Relaxed structures from a DFT study of S on P's site at the P core of the Lomer edge dislocation in GaP (F-43m)

They can include metastable forms and reference structures, such as a clean host or a free molecule. Learned potentials proposed many of the starting structures, and made any amorphous part.

The defect in the dipole's cell (Ga280P279S, charge -1), relaxed in r2SCAN:
560
Lattice="19.1433 -19.3605 -1.9294 19.1434 19.3605 1.9258 0 0 15.4207" pbc="T T T"
Ga 19.171 -17.3 -0.001
P 17.368 -15.865 -0.002
P 21.186 -15.919 -0.003
Ga 19.66 -11.769 -0.002
Ga 23.494 -11.805 -0.003
Ga 15.913 -11.668 -0.002
Ga 12.144 -11.515 0
P 25.491 -10.46 -0.004
P 21.596 -10.386 -0.002
P 10.206 -10.26 -0.001
P 14.075 -10.265 -0.001
P 17.825 -10.332 -0.002
Ga 8.296 -6.417 -0.001
Ga 12.121 -6.417 -0.002
Ga 15.875 -6.31 -0.001
Ga 19.606 -6.207 0.003
Ga 23.464 -6.205 -0.003
Ga 27.397 -6.127 -0.005
Ga 31.328 -6.148 -0.017
P 10.208 -5.163 -0.001
P 6.46 -5.026 -0.001
P 13.956 -5.026 -0.002
P 17.66 -4.838 -0.002
P 21.483 -4.81 0.008
P 25.362 -4.775 0.004
P 33.351 -4.782 -0.004
P 29.384 -4.697 -0.005
Ga 8.995 -1.192 -0.001
Ga 11.416 -1.192 -0.001
Ga 5.324 -0.792 -0.001
Ga 15.086 -0.791 -0.002
Ga 1.469 -0.714 0
Ga 18.941 -0.71 -0.001
Ga 22.833 -0.659 0.003
Ga 35.87 -0.67 0
Ga 26.811 -0.62 0.021
Ga 31.933 -0.587 0
P 18.791 -18.646 1.925
Ga 21.398 -14.552 1.925
Ga 17.587 -14.507 1.925
P 23.407 -13.201 1.925
P 19.546 -13.136 1.925
P 15.841 -12.991 1.926
Ga 10.208 -8.969 1.926
Ga 14.069 -8.971 1.926
Ga 17.831 -8.991 1.926
Ga 21.606 -8.993 1.926
Ga 25.49 -9.025 1.923
P 8.273 -7.707 1.927
P 12.142 -7.708 1.926
P 15.948 -7.626 1.926
P 19.697 -7.584 1.927
P 23.536 -7.61 1.926
P 27.42 -7.573 1.921
Ga 10.207 -3.883 1.926
Ga 6.577 -3.718 1.926
Ga 13.838 -3.718 1.926
Ga 17.467 -3.481 1.926
Ga 21.306 -3.423 1.938
Ga 25.265 -3.351 1.931
Ga 33.487 -3.37 1.92
Ga 29.361 -3.233 1.932
P 8.451 -2.431 1.926
P 11.963 -2.43 1.927
P 4.92 -2.13 1.927
P 15.494 -2.128 1.926
P 19.282 -2.057 1.928
P 23.164 -1.989 1.948
P 27.214 -1.996 1.878
P 31.562 -1.951 1.905
P 35.567 -2.032 1.928
Ga 7.857 1.83 1.927
Ga 12.543 1.831 1.926
Ga 3.886 2.013 1.927
Ga 16.507 2.016 1.923
Ga 20.348 2.072 1.915
Ga 34.531 2.114 1.941
Ga 24.065 2.212 1.886
Ga 31.018 2.599 1.909
P 10.202 2.983 1.926
P 5.989 3.329 1.927
P 14.41 3.331 1.926
P 18.345 3.45 1.923
P 22.115 3.551 1.912
P 25.765 3.738 1.942
P 32.962 3.786 1.914
P 29.319 4.094 1.926
Ga 8.268 7.414 1.926
Ga 12.142 7.413 1.925
Ga 16.059 7.554 1.924
Ga 19.889 7.602 1.921
Ga 23.649 7.687 1.924
Ga 27.411 7.846 1.926
P 10.206 8.876 1.925
P 14.065 8.896 1.924
P 17.955 8.978 1.924
P 21.737 9.022 1.924
P 25.481 9.096 1.925
Ga 23.687 13.049 1.925
Ga 16.107 13.149 1.925
Ga 19.965 13.138 1.925
P 18.091 14.532 1.927
P 21.902 14.518 1.926
Ga 27.699 2.496 1.96
P 12.15 11.78 3.848
Ga 19.171 -17.3 3.851
P 17.368 -15.865 3.853
P 21.186 -15.919 3.853
Ga 19.661 -11.769 3.853
Ga 23.496 -11.804 3.853
Ga 15.913 -11.668 3.854
Ga 12.144 -11.515 3.852
P 25.493 -10.458 3.852
P 21.596 -10.386 3.853
P 10.206 -10.26 3.854
P 14.076 -10.265 3.853
P 17.825 -10.332 3.854
Ga 8.296 -6.417 3.854
Ga 12.121 -6.417 3.854
Ga 15.875 -6.31 3.853
Ga 19.604 -6.211 3.853
Ga 23.472 -6.197 3.852
Ga 27.404 -6.138 3.852
Ga 31.319 -6.15 3.852
P 10.208 -5.163 3.854
P 6.46 -5.026 3.854
P 13.956 -5.026 3.854
P 17.66 -4.839 3.853
P 21.481 -4.817 3.853
P 25.374 -4.768 3.852
P 33.345 -4.773 3.852
P 29.372 -4.706 3.852
Ga 8.993 -1.193 3.854
Ga 11.413 -1.193 3.854
Ga 28.358 -1.213 3.852
Ga 5.324 -0.791 3.855
Ga 15.075 -0.792 3.853
Ga 1.469 -0.713 3.855
Ga 18.912 -0.71 3.853
Ga 35.86 -0.657 3.851
Ga 22.758 -0.617 3.853
Ga 31.802 -0.607 3.852
P 7.425 0.513 3.854
P 12.978 0.515 3.854
P 3.521 0.666 3.855
P 16.871 0.672 3.853
P 20.712 0.741 3.853
P 34.028 0.781 3.851
S 24.438 0.978 3.853
P 28.292 1.193 3.852
P 30.52 1.368 3.852
Ga 10.202 4.451 3.854
Ga 6.151 4.714 3.854
Ga 14.252 4.715 3.854
Ga 18.144 4.815 3.853
Ga 21.942 4.892 3.853
Ga 25.66 5.083 3.852
Ga 33.047 5.094 3.852
Ga 29.346 5.344 3.852
P 8.245 5.968 3.854
P 12.16 5.968 3.854
P 16.139 6.161 3.854
P 19.987 6.243 3.853
P 23.722 6.363 3.853
P 27.418 6.564 3.852
P 31.276 6.56 3.852
Ga 10.21 10.324 3.852
Ga 14.073 10.328 3.851
Ga 17.954 10.367 3.854
Ga 21.734 10.362 3.853
Ga 25.49 10.39 3.853
P 16.025 11.747 3.854
P 23.611 11.733 3.853
P 19.868 11.768 3.853
Ga 18.276 15.91 3.855
Ga 22.094 15.877 3.853
P 20.278 17.295 3.853
Ga 27.699 2.496 5.744
P 18.79 -18.647 5.78
Ga 21.398 -14.552 5.78
Ga 17.586 -14.507 5.779
P 23.407 -13.202 5.78
P 19.546 -13.137 5.781
P 15.844 -12.987 5.785
Ga 10.207 -8.969 5.781
Ga 14.069 -8.971 5.78
Ga 17.83 -8.991 5.781
Ga 21.606 -8.993 5.779
Ga 25.49 -9.025 5.782
P 8.274 -7.707 5.782
P 12.142 -7.708 5.781
P 15.948 -7.626 5.781
P 19.697 -7.584 5.779
P 23.536 -7.61 5.778
P 27.42 -7.573 5.784
Ga 10.207 -3.883 5.782
Ga 6.577 -3.718 5.782
Ga 13.838 -3.718 5.782
Ga 17.467 -3.481 5.78
Ga 21.306 -3.423 5.768
Ga 25.266 -3.35 5.773
Ga 33.487 -3.37 5.784
Ga 29.361 -3.232 5.771
P 8.451 -2.431 5.782
P 11.963 -2.43 5.782
P 4.92 -2.13 5.782
P 15.494 -2.128 5.78
P 19.281 -2.057 5.778
P 23.164 -1.989 5.757
P 27.214 -1.995 5.827
P 31.563 -1.951 5.799
P 35.567 -2.032 5.775
Ga 7.857 1.831 5.782
Ga 12.543 1.831 5.782
Ga 3.886 2.013 5.782
Ga 16.507 2.016 5.783
Ga 20.348 2.072 5.791
Ga 34.531 2.114 5.762
Ga 24.064 2.213 5.819
Ga 31.018 2.599 5.795
P 10.202 2.983 5.782
P 5.989 3.329 5.782
P 14.409 3.331 5.782
P 18.344 3.451 5.784
P 22.114 3.552 5.794
P 25.765 3.738 5.762
P 32.961 3.786 5.789
P 29.319 4.095 5.778
Ga 8.268 7.416 5.782
Ga 12.142 7.415 5.782
Ga 16.058 7.556 5.782
Ga 19.889 7.602 5.785
Ga 23.649 7.687 5.781
Ga 27.411 7.846 5.779
P 10.207 8.878 5.782
P 14.064 8.899 5.782
P 17.955 8.978 5.783
P 21.737 9.022 5.781
P 25.481 9.096 5.78
Ga 23.686 13.049 5.78
Ga 19.964 13.138 5.781
Ga 16.1 13.156 5.781
P 18.09 14.531 5.781
P 21.902 14.518 5.781
Ga 19.169 -17.302 7.708
P 17.367 -15.865 7.708
P 21.184 -15.92 7.708
Ga 19.66 -11.769 7.708
Ga 23.494 -11.805 7.708
Ga 15.914 -11.665 7.712
Ga 12.143 -11.515 7.706
P 25.491 -10.46 7.708
P 21.596 -10.386 7.707
P 10.205 -10.261 7.708
P 14.075 -10.265 7.708
P 17.826 -10.331 7.71
Ga 8.296 -6.417 7.709
Ga 12.12 -6.418 7.709
Ga 15.875 -6.31 7.708
Ga 19.606 -6.207 7.702
Ga 23.464 -6.205 7.707
Ga 27.397 -6.127 7.709
Ga 31.328 -6.147 7.72
P 10.208 -5.163 7.709
P 6.46 -5.026 7.71
P 13.956 -5.026 7.709
P 17.66 -4.839 7.708
P 21.483 -4.809 7.697
P 25.362 -4.775 7.7
P 33.35 -4.781 7.708
P 29.383 -4.696 7.708
Ga 8.995 -1.192 7.709
Ga 11.416 -1.192 7.709
Ga 5.324 -0.791 7.71
Ga 15.086 -0.791 7.708
Ga 1.469 -0.714 7.709
Ga 18.941 -0.71 7.708
Ga 22.833 -0.659 7.702
Ga 35.87 -0.67 7.703
Ga 26.81 -0.62 7.684
Ga 31.933 -0.587 7.703
P 7.425 0.513 7.709
P 12.984 0.514 7.708
P 3.52 0.666 7.71
P 16.887 0.669 7.708
P 20.761 0.721 7.707
P 24.645 0.805 7.674
P 34.052 0.792 7.703
P 28.234 1.275 7.71
P 30.477 1.285 7.703
Ga 10.203 4.451 7.71
Ga 6.151 4.714 7.71
Ga 14.255 4.715 7.71
Ga 18.148 4.813 7.714
Ga 21.946 4.884 7.732
Ga 25.662 5.069 7.695
Ga 33.052 5.099 7.714
Ga 29.343 5.35 7.699
P 8.245 5.968 7.709
P 12.162 5.968 7.71
P 16.142 6.16 7.711
P 19.992 6.24 7.716
P 23.726 6.357 7.705
P 27.412 6.562 7.705
P 31.277 6.562 7.704
Ga 10.21 10.324 7.711
Ga 14.074 10.329 7.712
Ga 17.954 10.367 7.71
Ga 21.734 10.363 7.709
Ga 25.491 10.39 7.708
P 16.025 11.747 7.709
P 23.612 11.733 7.708
P 12.151 11.78 7.715
P 19.869 11.768 7.709
Ga 18.276 15.91 7.707
Ga 22.095 15.877 7.708
P 20.278 17.296 7.708
P 18.787 -18.648 9.636
Ga 21.397 -14.553 9.635
Ga 17.586 -14.506 9.636
P 23.405 -13.203 9.635
P 19.545 -13.137 9.635
P 15.838 -12.993 9.637
Ga 10.206 -8.971 9.637
Ga 14.068 -8.972 9.636
Ga 17.832 -8.987 9.634
Ga 21.602 -8.996 9.635
Ga 25.487 -9.026 9.636
P 8.274 -7.707 9.637
P 12.14 -7.709 9.636
P 15.947 -7.627 9.636
P 19.698 -7.579 9.632
P 23.532 -7.613 9.635
P 27.419 -7.571 9.635
Ga 10.207 -3.883 9.637
Ga 6.576 -3.717 9.637
Ga 13.838 -3.717 9.636
Ga 17.468 -3.481 9.635
Ga 21.296 -3.444 9.632
Ga 25.238 -3.38 9.628
Ga 33.476 -3.38 9.632
Ga 29.357 -3.255 9.624
P 8.451 -2.43 9.637
P 11.963 -2.431 9.637
P 4.918 -2.13 9.637
P 15.496 -2.129 9.636
P 19.286 -2.062 9.634
P 23.154 -2.026 9.63
P 35.556 -2.034 9.633
P 27.162 -1.937 9.639
P 31.551 -1.935 9.634
Ga 7.858 1.83 9.637
Ga 12.551 1.83 9.637
Ga 3.885 2.012 9.637
Ga 16.524 2.013 9.636
Ga 20.385 2.063 9.637
Ga 24.169 2.119 9.622
Ga 34.53 2.118 9.632
Ga 27.702 2.56 9.629
Ga 31.001 2.566 9.631
P 10.205 2.982 9.637
P 5.989 3.329 9.637
P 14.42 3.329 9.636
P 18.368 3.442 9.637
P 22.186 3.5 9.637
P 25.76 3.764 9.633
P 32.944 3.769 9.635
P 29.349 4.112 9.633
Ga 8.268 7.414 9.638
Ga 12.143 7.413 9.638
Ga 16.061 7.554 9.639
Ga 19.892 7.6 9.643
Ga 23.654 7.685 9.634
Ga 27.41 7.844 9.633
P 10.207 8.876 9.638
P 14.066 8.896 9.639
P 17.957 8.978 9.639
P 21.74 9.02 9.635
P 25.482 9.097 9.635
Ga 23.687 13.049 9.635
Ga 19.965 13.138 9.636
Ga 16.107 13.151 9.638
P 18.091 14.532 9.635
P 21.902 14.519 9.636
Ga 19.169 -17.302 11.564
P 17.367 -15.865 11.563
P 21.184 -15.92 11.563
Ga 19.659 -11.77 11.563
Ga 23.493 -11.806 11.563
Ga 15.915 -11.664 11.561
Ga 12.144 -11.515 11.567
P 25.491 -10.46 11.562
P 21.594 -10.387 11.563
P 10.205 -10.261 11.566
P 14.075 -10.265 11.565
P 17.827 -10.328 11.562
Ga 8.295 -6.417 11.565
Ga 12.12 -6.418 11.564
Ga 15.874 -6.31 11.564
Ga 19.601 -6.214 11.563
Ga 23.457 -6.208 11.563
Ga 27.383 -6.135 11.562
Ga 31.324 -6.14 11.562
P 10.207 -5.163 11.564
P 6.46 -5.026 11.564
P 13.955 -5.026 11.564
P 17.659 -4.839 11.563
P 21.476 -4.819 11.563
P 25.359 -4.773 11.563
P 33.345 -4.776 11.562
P 29.357 -4.672 11.562
Ga 8.996 -1.191 11.564
Ga 11.417 -1.191 11.564
Ga 5.323 -0.792 11.565
Ga 15.089 -0.791 11.564
Ga 1.466 -0.715 11.565
Ga 18.948 -0.712 11.563
Ga 22.841 -0.67 11.563
Ga 35.867 -0.673 11.562
Ga 26.795 -0.593 11.563
Ga 31.917 -0.587 11.562
P 7.425 0.513 11.564
P 12.987 0.513 11.564
P 3.519 0.665 11.565
P 16.893 0.666 11.563
P 20.772 0.715 11.563
P 24.66 0.79 11.563
P 34.045 0.786 11.562
P 28.232 1.287 11.562
P 30.473 1.289 11.563
Ga 10.204 4.449 11.564
Ga 6.15 4.713 11.565
Ga 14.26 4.712 11.564
Ga 18.159 4.808 11.563
Ga 21.97 4.857 11.563
Ga 25.66 5.084 11.563
Ga 33.043 5.089 11.562
Ga 29.351 5.356 11.563
P 8.246 5.966 11.564
P 12.165 5.964 11.564
P 16.15 6.154 11.563
P 20.01 6.225 11.563
P 23.724 6.362 11.563
P 27.419 6.564 11.563
P 31.282 6.567 11.562
Ga 10.208 10.321 11.566
Ga 14.076 10.325 11.568
Ga 17.955 10.367 11.565
Ga 21.737 10.361 11.563
Ga 25.491 10.39 11.563
P 16.026 11.746 11.565
P 23.613 11.733 11.563
P 12.15 11.776 11.57
P 19.87 11.767 11.563
Ga 18.27 15.907 11.562
Ga 22.092 15.877 11.563
P 20.273 17.295 11.563
P 18.79 -18.647 13.492
Ga 21.397 -14.553 13.49
Ga 17.586 -14.507 13.492
P 23.406 -13.203 13.49
P 19.545 -13.137 13.491
P 15.844 -12.987 13.487
Ga 10.207 -8.969 13.492
Ga 14.069 -8.971 13.492
Ga 17.831 -8.99 13.493
Ga 21.602 -8.996 13.49
Ga 25.487 -9.026 13.489
P 8.274 -7.707 13.492
P 12.142 -7.708 13.492
P 15.948 -7.626 13.492
P 19.697 -7.581 13.494
P 23.532 -7.613 13.49
P 27.419 -7.571 13.49
Ga 10.207 -3.883 13.492
Ga 6.576 -3.717 13.492
Ga 13.838 -3.717 13.491
Ga 17.468 -3.481 13.491
Ga 21.296 -3.444 13.494
Ga 25.238 -3.38 13.497
Ga 33.476 -3.38 13.493
Ga 29.357 -3.255 13.5
P 8.451 -2.43 13.492
P 11.963 -2.431 13.492
P 4.918 -2.13 13.493
P 15.496 -2.129 13.491
P 19.286 -2.061 13.492
P 23.154 -2.026 13.496
P 35.556 -2.034 13.491
P 27.162 -1.937 13.486
P 31.551 -1.935 13.491
Ga 7.857 1.83 13.492
Ga 12.552 1.83 13.491
Ga 3.885 2.012 13.493
Ga 16.525 2.013 13.49
Ga 20.385 2.062 13.489
Ga 24.169 2.119 13.505
Ga 34.53 2.117 13.492
Ga 27.702 2.56 13.496
Ga 31.001 2.565 13.495
P 10.205 2.981 13.492
P 5.989 3.328 13.492
P 14.42 3.328 13.491
P 18.369 3.441 13.49
P 22.186 3.5 13.489
P 25.76 3.764 13.492
P 32.944 3.769 13.489
P 29.349 4.112 13.492
Ga 8.267 7.412 13.492
Ga 12.143 7.411 13.491
Ga 16.063 7.551 13.489
Ga 19.893 7.599 13.484
Ga 23.654 7.685 13.492
Ga 27.41 7.844 13.492
P 10.206 8.873 13.492
P 14.069 8.891 13.491
P 17.959 8.975 13.489
P 21.74 9.02 13.491
P 25.482 9.097 13.491
Ga 23.686 13.049 13.491
Ga 19.964 13.138 13.491
Ga 16.105 13.151 13.491
P 18.089 14.531 13.491
P 21.901 14.519 13.491
P 7.425 0.513 15.42
P 12.984 0.514 15.419
P 3.52 0.665 15.42
P 16.887 0.668 15.419
P 20.761 0.721 15.419
P 34.052 0.792 15.42
P 28.234 1.275 15.415
P 30.477 1.285 15.422
Ga 10.203 4.449 15.418
Ga 6.15 4.713 15.42
Ga 14.255 4.713 15.417
Ga 18.149 4.812 15.414
Ga 21.947 4.883 15.395
Ga 25.662 5.069 15.43
Ga 33.052 5.099 15.411
Ga 29.343 5.35 15.426
P 8.245 5.966 15.419
P 12.162 5.965 15.419
P 16.144 6.157 15.417
P 19.993 6.239 15.411
P 23.726 6.357 15.421
P 27.412 6.562 15.421
P 31.277 6.562 15.42
Ga 10.208 10.321 15.417
Ga 14.076 10.324 15.414
Ga 17.956 10.365 15.416
Ga 21.735 10.362 15.417
Ga 25.491 10.39 15.418
P 16.027 11.744 15.417
P 23.612 11.733 15.418
P 12.15 11.775 15.412
P 19.868 11.768 15.418
Ga 18.27 15.907 15.42
Ga 22.092 15.877 15.419
P 20.273 17.295 15.419
P 24.645 0.805 15.452
